Computed values

At the r²SCAN level, Ga₄Zr₁₀Sc₂C₇Br (space group P6₃/mmc) shows a rigidity modulus of 95 GPa and an elastic modulus of 232 GPa.